Sn(OH)₃-OSn(OH)₂CH₃ cluster (model of a Sn-oxo resist) undergoing Sn-O bond cleavage by OH⁻ in aqueous solution, hydrolytic pathway, 1 M etchant, 3 added explicit waters
functional: PBE0-D3(BJ)/SMD//B3LYP-D4
remark: this method missed its lab check; the change with temperature is unreliable; the metal has fewer neighbors than in many solids, so may react far more easily than its film; the metal may hold too few waters; ωB97M-V's barriers on metals are below measured ones; forms with a further bridge, which can be much lower, were left out
log₁₀(k_TST/s⁻¹) per bond (80 °C, [etchant] = 1 M): 7.8

the aqueous cleavage of the Si-Si bond of SiH3-SiH3 (a cluster model of silicon) by HF2⁻, 1 further explicit water, etchant at 1 mol/L, associative path
functional: ωB97M-V/C-PCM//B3LYP-D4
remark: this method missed its lab check; the change with temperature is unreliable; with so few waters the barrier may be far off
log₁₀(k_TST/s⁻¹) per bond (80 °C, [etchant] = 1 M): -2.2

aqueous cleavage of the Si-P bond of Si(OH)3-PH2 (a cluster model of phosphorus-doped silicon) by HF, with 3 extra explicit water molecules and 1 M etchant, via an associative route
functional: r2SCAN-D4/SMD//B3LYP-D4
remark: this method missed its lab check; the change with temperature is unreliable
log₁₀(k_TST/s⁻¹) per bond (80 °C, [etchant] = 1 M): 3.1

aqueous wet-etch step in which two HF together break the Si-O bond of the SiO₂ model Si(OSiH₃)(OH)F-OSiH₃, 3 more waters included explicitly, 1 mol dm⁻³ etchant with its components already associated, proceeds associatively
functional: PBE0-D3(BJ)/SMD//B3LYP-D4
remark: this method missed its lab check; the change with temperature is unreliable
common logarithm of the transition-state theory (TST) rate per bond per second with 1 molar pre-associated etchant at 80 °C: 3.1

Ge–O bond cleavage in GeH(SiH₃)₂-OH (a cluster model of SiGe) by F⁻ in aqueous solution, with 3 extra explicit water molecules and 1 M etchant, via an associative route
functional: ωB97M-V/C-PCM//B3LYP-D4
remark: this method missed its lab check; the change with temperature is unreliable; rough, as its top isn't a saddle
log₁₀(k_TST/s⁻¹) per bond (80 °C, [etchant] = 1 M): -1.2

Si–O bond cleavage in Si(OSiH₃)(OH)₂-OH (SiO₂ cluster model) by HF with HCl in aqueous solution, 3 more waters included explicitly, 1 mol dm⁻³ etchant with its components already associated, proceeds associatively
functional: r2SCAN-D4/SMD//B3LYP-D4
remark: this method missed its lab check; the change with temperature is unreliable
common logarithm of the transition-state theory (TST) rate per bond per second with 1 molar pre-associated etchant at 80 °C: 3.5

aqueous-phase hydrolysis of the Si–O linkage in Si(CH₃)(OH)₂-OH, a cluster mimicking a low-dielectric-constant organosilicate, with the assistance of H₃PO₄, with 3 extra explicit water molecules and 1 M etchant, via an associative route
functional: ωB97M-V/C-PCM//B3LYP-D4
remark: this method missed its lab check; the change with temperature is unreliable
log₁₀(k_TST/s⁻¹) per bond (80 °C, [etchant] = 1 M): -2.2
log₁₀(k_TST/s⁻¹) per bond (160 °C, [etchant] = 1 M): -1.4

aqueous GeH₂(OH)-SiH₃ + HF + H₃O⁺ reaction (Ge–Si cleavage, SiGe cluster model), 3 more waters included explicitly, 1 mol dm⁻³ etchant with its components already associated, proceeds directly with no adduct
functional: r2SCAN-D4/SMD//B3LYP-D4
remark: this method missed its lab check; the change with temperature is unreliable; ωB97M-V's barriers for Ge and SiGe are far above those from measured etch rates
common logarithm of the transition-state theory (TST) rate per bond per second with 1 molar pre-associated etchant at 80 °C: -12.3

the aqueous cleavage of the Ge-N bond of GeF3-NHGe(OH)3 (a cluster model of the oxidised surface of a nitride of Ge) by H3PO4, 3 further explicit waters, etchant at 1 mol/L, associative path
functional: PBE0-D3(BJ)/SMD//B3LYP-D4
remark: this method missed its lab check; the change with temperature is unreliable
log₁₀(k_TST/s⁻¹) per bond (80 °C, [etchant] = 1 M): 3.7
log₁₀(k_TST/s⁻¹) per bond (160 °C, [etchant] = 1 M): 5.5

OH⁻-induced splitting of Si(SiH₃)₂(OH)-GeH₃ (SiGe model cluster) at its Si–Ge bond under aqueous conditions, with 3 extra explicit water molecules and 1 M etchant, via an associative route
functional: ωB97M-V/C-PCM//B3LYP-D4
remark: this method missed its lab check; the change with temperature is unreliable; ωB97M-V's barriers for Ge and SiGe are far above those from measured etch rates
log₁₀(k_TST/s⁻¹) per bond (80 °C, [etchant] = 1 M): 5.1

HF₂⁻-induced splitting of Ti(OH)₃-OTi(OH)₃ (TiO₂ model cluster) at its Ti–O bond under aqueous conditions, 2 additional explicit H₂O, etchant at 1 mol L⁻¹, path starting with binding of the new group at the metal center
functional: PBE0-D3(BJ)/SMD//B3LYP-D4
remark: this method missed its lab check; the change with temperature is unreliable; the metal has fewer neighbors than in many solids, so may react far more easily than its film; the metal may hold too few waters; ωB97M-V's barriers on metals are below measured ones; forms with a further bridge, which can be much lower, were left out
log₁₀(k_TST/s⁻¹) per bond (80 °C, [etchant] = 1 M): 6.0

aqueous Ge(OH)-OGeOH + HF + H₃O⁺ reaction (Ge–O cleavage, GeO cluster model), 3 more waters included explicitly, 1 mol dm⁻³ etchant with its components already associated, proceeds associatively
functional: ωB97M-V/C-PCM//B3LYP-D4
remark: this method missed its lab check; the change with temperature is unreliable
common logarithm of the transition-state theory (TST) rate per bond per second with 1 molar pre-associated etchant at 80 °C: 8.9

the aqueous cleavage of the Si-N bond of Si(OH)F2-NHSiH3 (a cluster model of silicon nitride) by two HF, 3 further explicit waters, etchant at 1 mol/L, its parts already together, associative path
functional: LC-ωPBE-D3(BJ)/SMD//B3LYP-D4
remark: this method missed its lab check; the change with temperature is unreliable; ωB97M-V's Si-N barriers are far below those from measured etch rates
common logarithm of the transition-state theory (TST) rate per bond per second with 1 molar pre-associated etchant at 80 °C: 5.3

aqueous cleavage of the Si-C bond of SiF₃-CH₂F (a cluster model of a low-k film, as made or after a plasma) by water, associative reaction in pure water with 3 more waters included explicitly
functional: PBE0-D3(BJ)/SMD//B3LYP-D4
remark: this method missed its lab check; the change with temperature is unreliable
log10 of the reaction rate per bond in 1/s from the Eyring equation for pure water at 80 °C: -7.1
log10 of the reaction rate per bond in 1/s from the Eyring equation for pure water at 160 °C: -4.9

aqueous-phase scission of the aluminum–nitrogen bond in AlCl₂(H₂O)-NH₂ (a molecular model for AlN) by H₃PO₄, 3 additional explicit H₂O, etchant at 1 mol L⁻¹, path starting with binding of the new group at the metal center
functional: LC-ωPBE-D3(BJ)/SMD//B3LYP-D4
remark: this method missed its lab check; the change with temperature is unreliable; the metal has fewer neighbors than in many solids, so may react far more easily than its film; the metal may hold too few waters; ωB97M-V's barriers on metals are below measured ones
log₁₀(k_TST/s⁻¹) per bond (80 °C, [etchant] = 1 M): 3.0
log₁₀(k_TST/s⁻¹) per bond (160 °C, [etchant] = 1 M): 4.9

Si–Ge oxidation reaction between HO₂⁻ and the SiH₂(GeH₃)–GeH₃ molecular cluster model of SiGe in aqueous solution, 4 more waters included explicitly, 1 mol dm⁻³ etchant, oxidation proceeds stepwise
functional: LC-ωPBE-D3(BJ)/SMD//B3LYP-D4
remark: this method missed its lab check; the change with temperature is unreliable; ωB97M-V's barriers for Ge and SiGe are far above those from measured etch rates
log₁₀(k_TST/s⁻¹) per bond (80 °C, [etchant] = 1 M): 0.4